Relaxed structures from a DFT study of a Ge vacancy near the interface of SiO2 on Ge(001)

They can include metastable forms and reference structures, such as a clean host or a free molecule. Learned potentials proposed many of the starting structures, and made any amorphous part.

A periodic cell (Ge95H4O71Si30, charge +2), relaxed in HSE06:
200
Lattice="11.3532 0 0 0 11.3532 0 -0.0758 -0.4005 28.642" pbc="T T T"
O 0 5.606 0.411
O 5.632 11.109 0.432
Ge 9.875 10.039 0.589
Ge 6.904 6.869 0.83
Ge 10.267 4.308 0.891
Ge 6.681 1.055 0.991
Ge 2.034 1.79 1.14
Ge 3.689 3.626 1.084
Ge 1.16 6.722 1.12
Ge 4.526 9.946 1.143
Ge 8.448 5.449 2.172
Ge 11.193 8.506 2.168
Ge 8.465 11.204 2.232
Ge 0.063 2.666 2.328
Ge 5.494 2.651 2.405
Ge 2.741 5.41 2.447
Ge 5.667 8.255 2.449
Ge 2.863 11.225 2.429
Ge 9.844 6.965 3.609
Ge 9.907 1.24 3.667
Ge 7.057 4.058 3.672
Ge 7.145 9.727 3.747
Ge 1.342 9.757 3.679
Ge 4.192 6.852 3.791
Ge 4.254 1.194 3.918
Ge 1.342 4.054 3.896
Ge 8.482 2.645 5.126
Ge 5.656 5.442 5.185
Ge 11.238 5.551 5.166
Ge 2.748 8.318 5.151
Ge 8.513 8.3 5.202
Ge 5.701 11.104 5.242
Ge 11.31 11.169 5.151
Ge 2.797 2.623 5.294
Ge 1.366 1.182 6.635
Ge 7.113 1.21 6.602
Ge 4.26 4.034 6.645
Ge 9.87 4.078 6.569
Ge 1.356 6.901 6.601
Ge 7.068 6.872 6.591
Ge 4.208 9.69 6.584
Ge 9.943 9.717 6.601
Ge 11.303 2.656 8.013
Ge 2.797 5.464 8.03
Ge 5.618 8.271 8.022
Ge 8.511 11.136 8.035
Ge 5.681 2.598 8.074
Ge 8.466 5.457 8.055
Ge 11.329 8.307 8.088
Ge 2.801 11.1 8.052
Ge 9.922 1.22 9.425
Ge 7.066 9.685 9.403
Ge 4.241 1.151 9.457
Ge 1.405 4.02 9.452
Ge 7.089 4.033 9.5
Ge 4.224 6.849 9.456
Ge 9.909 6.846 9.482
Ge 1.414 9.691 9.52
Ge 2.831 2.581 10.891
Ge 8.525 2.6 10.915
Ge -0.004 5.427 10.919
Ge 5.618 5.436 10.91
Ge 2.832 8.236 10.946
Ge 8.444 8.279 10.878
Ge 5.658 11.061 10.895
Ge -0.024 11.19 10.871
Ge 9.879 9.751 12.203
Ge 1.45 1.153 12.334
Ge 7.074 1.163 12.265
Ge 4.269 3.958 12.329
Ge 7.023 6.864 12.325
Ge 10.006 3.958 12.366
Ge 1.433 6.785 12.382
Ge 4.284 9.613 12.356
Ge -0.032 8.387 13.594
Ge 8.492 5.423 13.651
Ge 2.923 11.12 13.741
Ge 8.446 11.097 13.711
Ge 5.579 2.43 13.77
Ge 2.825 5.252 13.839
Ge 0.109 2.561 13.876
Ge 5.638 8.211 13.908
Ge 9.882 6.939 14.912
Ge 7.26 3.772 15.004
Ge 9.973 1.058 15.105
Ge 1.478 9.666 15.087
Ge 7.005 9.787 15.22
Ge 3.881 1.429 15.266
Ge 4.068 6.772 15.291
Ge 1.375 4.015 15.561
Ge 0.31 6.147 16.341
Ge 5.438 -0.031 16.45
Ge 9.046 2.852 16.377
Ge 8.758 8.525 16.419
H 10.109 3.942 16.532
Ge 2.197 7.796 16.468
Ge 11.204 10.836 16.479
O 4.73 5.7 16.608
O 10.213 9.419 16.736
Ge 6.242 4.908 16.9
O 2.016 3.172 17.066
O 6.532 1.168 17.214
O 10.633 6.141 17.807
O 4.653 10.4 17.757
O 7.223 5.885 17.932
H 2.51 8.188 17.907
O 8.508 2.625 18.055
O 8.377 8.175 18.093
O 0.027 -0.03 18.167
O 5.75 8.042 18.295
Si 7.053 2.065 18.433
O 6.079 3.439 18.561
Si 2.165 3.678 18.611
O 1.326 5.034 18.708
Si 7.157 7.331 18.686
Si 5.186 9.428 18.933
O 3.696 4.059 18.991
O 8.879 10.969 19.137
Si 0.005 5.807 19.214
Si 10.477 10.906 19.448
O 6.423 10.1 19.706
O 7.001 1.288 19.83
O 1.667 2.673 19.796
Si 5.08 4.008 19.782
O 0.566 7.133 19.908
O 4.001 9.073 19.946
O 10.794 9.446 20.042
Si 7.577 -0.219 20.089
O 10.378 4.94 20.138
O 5.596 5.45 20.252
O 7.351 7.231 20.297
O 10.825 0.6 20.605
Si 0.339 8.41 20.852
O 5.101 3.138 21.124
O 9.392 2.717 21.209
Si 6.828 5.979 21.185
Si 9.495 4.322 21.337
O 7.988 4.872 21.254
O 3.273 6.926 21.343
Si 3.301 8.551 21.296
O 1.767 9.064 21.258
Si 1.653 3.031 21.395
O 1.705 4.668 21.472
O 7.964 10.898 21.622
Si 10.428 1.606 21.774
O 0.416 2.388 22.178
O 2.92 2.464 22.212
O 10.997 7.848 22.203
Si 2.622 5.762 22.263
Si 4.247 3.324 22.511
O 4.111 9.133 22.568
O 10.234 4.669 22.736
O 6.352 6.326 22.694
O 3.838 4.858 22.849
O 9.77 0.805 23.023
Si 8.273 0.189 23.072
O 7.232 1.39 23.336
O 4.883 0.198 23.381
O 1.701 6.51 23.357
Si 0.368 7.416 23.588
O 5.084 2.782 23.754
Si 4.374 10.091 23.842
Si 5.785 1.363 24.038
Si 9.871 5.193 24.216
O 8.285 5.407 24.177
Si 7.008 6.363 24.188
O 8.049 10.416 24.204
O 0.759 8.796 24.307
O 7.518 7.863 24.443
O 10.687 6.561 24.483
O 2.976 10.277 24.618
O 5.558 9.513 24.795
Si 7.155 9.326 24.995
Si 1.756 9.513 25.33
O 10.158 4.163 25.434
O 6.107 5.841 25.448
O 5.968 1.151 25.636
O 8.221 2.472 26.065
O 0.879 10.546 26.227
O 2.404 8.364 26.267
Si 9.138 3.696 26.602
O 7.602 9.373 26.565
Si 6.761 2.101 26.676
H 9.504 7.691 26.671
O 5.927 3.501 26.786
Si 6.489 5.022 26.811
O 8.116 4.926 26.985
Si 8.593 8.495 27.507
Si 0.885 10.812 27.82
Si 2.5 8.29 27.864
O 9.871 3.209 27.953
O 1.726 0.805 28.117
O 7.007 1.43 28.112
O 5.903 5.728 28.155
H 3.967 3.566 28.286
O 1.986 6.852 28.348
O 3.994 8.601 28.37
O 1.554 9.474 28.497
O 10.816 -0.393 28.573
O 7.819 7.638 28.623

A periodic cell (Ge191H8O142Si60, charge +1, net moment 1 μB), relaxed in HSE06:
401
Lattice="11.3532 11.3532 0 -11.3532 11.3532 0 -0.0758 -0.4005 28.642" pbc="T T T"
O -0.03 5.681 0.391
O -5.734 11.165 0.38
O 5.628 11.18 0.389
O -0.033 17.019 0.369
Ge -1.502 10.087 0.616
Ge 9.844 10.087 0.62
Ge -4.442 6.87 0.806
Ge 6.897 6.889 0.821
Ge -1.077 4.356 0.9
Ge -1.102 15.711 0.878
Ge 6.693 12.438 1.02
Ge -4.698 12.457 0.986
Ge 3.653 3.669 1.06
Ge 1.143 6.772 1.127
Ge -6.858 10.003 1.072
Ge 4.515 10.017 1.101
Ge -9.353 13.184 1.119
Ge 2.002 13.18 1.108
Ge 3.658 15.018 1.054
Ge 1.13 18.113 1.12
Ge -2.917 5.47 2.154
Ge -0.177 8.555 2.154
Ge -2.92 11.262 2.223
Ge -2.93 16.826 2.151
Ge -0.186 19.9 2.153
Ge 0.052 2.71 2.316
Ge 8.441 11.238 2.259
Ge 0.044 14.065 2.296
Ge 2.718 5.452 2.426
Ge -5.717 8.3 2.357
Ge 5.645 8.315 2.385
Ge -8.512 11.265 2.382
Ge 2.845 11.272 2.386
Ge -5.893 14.053 2.374
Ge 5.474 14.054 2.366
Ge 2.714 16.797 2.423
Ge -1.537 7.01 3.587
Ge -1.474 12.651 3.648
Ge -1.547 18.36 3.591
Ge 4.174 6.915 3.745
Ge -4.252 9.763 3.706
Ge 1.323 9.816 3.655
Ge 7.107 9.757 3.742
Ge 9.886 12.648 3.659
Ge -4.332 15.455 3.652
Ge 7.029 15.454 3.655
Ge 4.174 18.26 3.743
Ge 1.316 21.165 3.652
Ge 1.322 4.104 3.882
Ge -7.137 12.598 3.887
Ge 4.226 12.602 3.886
Ge 1.317 15.447 3.882
Ge -0.139 5.601 5.12
Ge -2.876 8.347 5.145
Ge 2.727 8.371 5.104
Ge -0.068 11.221 5.108
Ge -2.907 14.049 5.091
Ge 8.452 14.045 5.098
Ge -5.727 16.86 5.132
Ge 5.631 16.854 5.136
Ge -0.144 16.95 5.119
Ge 2.725 19.723 5.098
Ge -0.069 22.573 5.115
Ge -5.686 11.153 5.18
Ge 5.665 11.156 5.195
Ge -8.586 14.027 5.246
Ge -2.876 19.692 5.165
Ge 2.773 14.018 5.254
Ge -1.516 4.139 6.534
Ge -7.181 9.755 6.538
Ge -1.45 9.772 6.55
Ge -1.527 15.493 6.534
Ge 1.327 1.252 6.593
Ge -4.316 6.933 6.553
Ge 1.326 6.959 6.558
Ge 4.172 9.75 6.551
Ge -4.286 12.615 6.558
Ge 1.33 12.588 6.604
Ge 7.073 12.612 6.568
Ge 4.228 15.447 6.604
Ge -7.137 15.459 6.591
Ge -4.329 18.284 6.559
Ge 1.319 18.316 6.554
Ge -1.461 21.132 6.558
Ge -0.09 14.065 7.949
Ge -0.088 2.713 7.959
Ge -2.915 5.515 7.999
Ge 2.763 5.525 7.974
Ge -5.764 8.336 7.952
Ge 5.585 8.332 7.971
Ge -0.058 8.361 8.02
Ge -8.593 11.176 7.977
Ge -2.877 11.188 7.963
Ge 2.76 11.151 8.005
Ge 8.465 11.184 7.988
Ge -5.726 14.022 7.994
Ge 5.65 14.011 8.018
Ge -2.931 16.873 7.999
Ge 2.762 16.879 7.961
Ge -0.069 19.727 8.016
Ge -4.331 9.763 9.346
Ge 1.359 4.089 9.401
Ge -1.484 6.919 9.428
Ge 4.18 6.926 9.41
Ge 7.006 9.755 9.38
Ge -7.169 12.594 9.391
Ge -1.478 12.628 9.368
Ge 4.202 12.567 9.405
Ge 9.867 12.639 9.377
Ge -4.329 15.448 9.428
Ge 1.353 15.443 9.385
Ge 7.06 15.446 9.448
Ge -1.507 18.288 9.421
Ge 4.184 18.281 9.384
Ge 1.351 21.147 9.432
Ge 1.363 9.743 9.472
Ge 2.764 2.645 10.834
Ge 5.583 5.505 10.841
Ge -2.942 8.357 10.798
Ge 8.404 8.357 10.834
Ge 5.598 11.132 10.848
Ge -5.739 11.166 10.789
Ge -0.074 11.234 10.809
Ge 11.269 11.254 10.814
Ge -2.897 14.012 10.81
Ge 2.786 14.006 10.797
Ge -0.058 16.864 10.815
Ge 5.595 16.865 10.817
Ge 2.779 19.704 10.802
Ge -0.049 5.486 10.852
Ge 2.787 8.294 10.893
Ge 8.489 14.009 10.862
Ge -4.363 6.953 12.238
Ge -7.136 9.749 12.218
Ge -1.539 9.824 12.17
Ge 9.814 9.845 12.188
Ge -4.312 12.567 12.206
Ge 1.385 12.595 12.245
Ge 7.025 12.576 12.221
Ge -1.448 15.387 12.225
Ge 4.2 15.416 12.219
Ge 1.358 18.304 12.211
Ge 1.333 1.261 12.296
Ge -1.403 4.036 12.31
Ge 1.38 6.848 12.317
Ge 6.976 6.934 12.276
Ge 4.201 9.705 12.33
Ge -7.158 15.405 12.254
Ge -0.083 8.431 13.517
Ge -0.087 19.807 13.528
Ge -2.926 5.477 13.567
Ge -8.579 11.147 13.629
Ge -5.774 13.919 13.648
Ge 5.62 13.971 13.638
Ge -2.886 16.843 13.582
Ge 2.787 16.853 13.595
Ge -5.784 8.361 13.714
Ge 2.75 11.146 13.707
Ge -2.959 11.171 13.691
Ge 8.399 11.193 13.698
Ge -0.014 13.996 13.689
Ge 2.763 5.312 13.784
Ge 5.582 8.277 13.83
Ge -0.015 2.627 13.873
Ge -1.495 6.97 14.829
Ge -4.088 15.166 14.942
Ge -1.46 18.311 14.879
Ge -4.298 4.059 15.01
Ge -9.973 9.735 15.056
Ge 1.333 9.693 15.101
Ge -1.392 12.475 15.07
Ge 4.158 12.593 15.08
Ge -7.348 12.678 15.063
Ge 1.332 15.537 15.079
Ge 4.113 18.288 15.093
Ge 4.01 6.857 15.194
Ge -4.419 9.802 15.161
Ge 7.015 9.762 15.17
Ge 9.796 12.583 15.185
Ge 1.325 4.068 15.497
Ge 0.373 17.504 16.225
Ge 0.268 6.178 16.29
Ge -2.703 8.461 16.314
Ge 5.45 16.657 16.336
Ge -2.597 3.05 16.437
Ge 2.15 7.832 16.412
Ge 11.101 10.934 16.436
Ge -2.319 14.252 16.355
Ge 3.015 14.328 16.353
Ge 2.223 19.196 16.35
Ge -2.597 19.865 16.355
O 4.716 5.841 16.545
Ge -0.317 10.812 16.51
Ge 5.576 11.226 16.514
Ge -5.918 11.327 16.486
H -1.304 15.383 16.508
H -1.473 4.087 16.569
O -1.191 20.829 16.686
O 4.214 15.519 16.85
Ge -5.145 16.366 16.757
O -1.453 9.533 16.915
O 2.079 3.213 16.963
O -4.813 12.525 17.206
O 6.638 12.341 17.372
O -5.037 5.735 17.827
O -0.67 6.165 17.815
O -3.2 7.665 17.793
H 2.486 8.212 17.85
O 4.681 10.333 17.765
O -6.799 10.568 17.841
O -0.53 17.363 17.758
H 2.524 19.542 17.807
O 2.419 13.738 17.915
O -4.146 17.188 17.893
O -2.812 13.935 18.033
O -2.942 19.443 18.027
O 0.003 -0.033 18.146
O -3.068 2.792 18.127
O -5.758 8.183 18.058
O -0.004 11.335 18.177
O 5.786 7.996 18.325
Si -4.274 13.404 18.437
Si 2.234 3.705 18.515
Si -4.565 7.147 18.458
O 1.453 5.096 18.619
Si 6.994 13.31 18.618
O -5.218 14.754 18.598
Si 7.198 7.275 18.664
O 3.766 4.029 18.928
Si -6.211 9.485 18.898
O 1.125 15.808 18.884
Si 5.209 9.374 18.957
O 5.762 14.265 18.989
Si 0.126 5.823 19.177
O 8.93 10.649 19.182
Si 2.228 14.689 19.207
Si 0.047 16.954 19.208
O -2.429 10.965 19.252
Si 10.528 10.773 19.428
Si -0.829 10.929 19.513
O -4.893 10.074 19.593
O 3.565 15.499 19.588
O 1.693 2.709 19.693
O 6.423 10.029 19.777
O -4.33 12.613 19.831
Si -6.226 15.34 19.763
O 0.662 7.155 19.886
O 3.999 9.034 19.945
O 0.727 18.263 19.876
O -0.339 20.673 19.924
O -7.27 9.009 19.998
O 7.288 12.486 19.965
O -0.752 4.883 20.132
O -4.324 7.142 20.071
O -0.497 9.454 20.064
Si -3.788 11.102 20.104
Si 5.01 15.085 20.139
O -1.13 16.364 20.127
O 5.591 5.449 20.245
Si 7.68 10.941 20.164
O -3.916 18.496 20.268
O 1.815 13.785 20.482
O -0.609 0.512 20.586
O 5.744 16.42 20.567
O -0.439 11.959 20.685
Si 0.464 19.586 20.769
Si 0.393 8.403 20.857
O -6.227 14.491 21.123
O -1.927 2.778 21.204
O -3.084 5.145 21.246
Si -4.456 5.965 21.182
O -1.891 14.042 21.229
Si -4.521 17.297 21.182
O 1.852 20.268 21.248
Si 1.679 3.034 21.299
Si -1.693 4.374 21.337
Si -7.962 8.445 21.336
Si 3.339 8.561 21.329
O 1.802 9.063 21.312
Si -1.897 15.652 21.346
O -3.437 16.116 21.31
O 1.766 4.67 21.42
O 3.329 6.938 21.401
O 3.375 18.171 21.426
O 4.848 14.253 21.514
Si -0.933 1.597 21.712
O 8.042 10.692 21.71
O -3.539 10.814 21.657
Si -0.927 12.91 21.878
O 1.687 15.967 21.866
O 0.446 2.35 22.048
Si 1.636 14.328 21.999
O -8.424 13.799 22.128
O -0.286 19.091 22.12
O -0.327 7.803 22.178
Si 2.653 5.749 22.267
Si -7.108 14.653 22.49
Si 2.695 17.113 22.462
O -7.205 9.069 22.616
O 4.158 9.203 22.566
O 0.308 13.657 22.583
O -4.871 6.416 22.687
O 6.361 6.365 22.674
O -1.141 16.03 22.725
O -0.966 4.662 22.762
O 3.848 4.829 22.862
Si 4.216 14.678 22.945
O -1.677 12.042 23.018
O 9.781 12.181 22.991
O 2.799 13.905 23.027
Si -3.182 11.479 23.085
Si 8.317 11.492 23.091
O 3.909 16.266 23.13
O -4.172 12.723 23.339
O 7.247 12.681 23.305
O 1.714 6.479 23.357
O -6.485 11.492 23.436
O 4.868 11.625 23.475
O 1.8 18.009 23.469
Si 0.398 7.412 23.578
Si 0.382 18.803 23.571
O -6.328 14.088 23.757
Si -7.005 10.036 23.894
Si 4.391 10.135 23.869
O -2.985 5.402 24.15
Si -5.607 12.687 24.066
Si 5.871 12.701 24.142
O 5.227 14.177 24.074
Si -1.401 5.194 24.222
Si -4.275 6.345 24.2
O 0.786 8.816 24.248
O -3.407 10.386 24.241
Si -1.485 16.57 24.202
O -3.067 16.8 24.164
Si -4.345 17.755 24.174
O 8.121 10.435 24.295
O 0.641 20.236 24.254
O 7.527 7.896 24.433
O -0.628 6.586 24.502
O -0.644 17.924 24.451
O -3.823 7.836 24.58
O -8.432 10.249 24.605
O 2.986 10.277 24.636
O 5.586 9.547 24.798
O -5.854 9.45 24.881
Si 7.177 9.347 25.031
Si -4.253 9.298 25.083
Si -9.697 9.543 25.306
Si 1.742 9.525 25.318
O -1.112 4.169 25.439
O -5.194 5.736 25.407
O 6.096 5.877 25.421
O -1.204 15.54 25.419
O 6.145 12.395 25.712
O -5.404 12.514 25.662
O -3.148 13.854 26.042
O 8.326 13.81 26.064
O -10.536 10.604 26.201
O 0.853 10.561 26.195
O 2.25 19.716 26.238
O 2.35 8.357 26.254
Si -2.135 3.699 26.605
H -1.795 7.845 26.634
O -3.794 9.41 26.64
O 7.579 9.355 26.606
Si -2.229 15.077 26.588
Si 6.897 13.407 26.728
Si -4.602 13.491 26.675
O -5.44 14.891 26.749
H -1.776 19.154 26.658
Si -4.806 4.972 26.802
O 6.028 14.787 26.836
Si -4.878 16.413 26.791
O -3.177 4.916 26.96
O -3.252 16.308 26.951
Si -2.741 8.539 27.53
Si 8.625 8.518 27.53
Si 0.848 10.842 27.792
Si -10.532 10.864 27.802
Si 2.435 19.695 27.834
Si 2.48 8.33 27.854
O -1.497 14.599 27.937
O -1.411 3.227 27.959
O -5.419 5.714 28.111
O 5.888 5.767 28.128
O -9.679 12.202 28.089
O 1.689 12.189 28.079
O -4.343 12.853 28.116
O 7.184 12.77 28.165
H 3.926 3.615 28.261
O -7.416 8.729 28.253
O 3.975 8.704 28.302
H 3.928 14.97 28.257
O 2.012 6.891 28.371
O 1.999 18.253 28.372
O -9.877 9.512 28.466
O 1.512 9.502 28.469
O -0.578 10.993 28.529
O -3.458 7.551 28.564
O 10.755 11.013 28.552
O -3.453 18.909 28.583
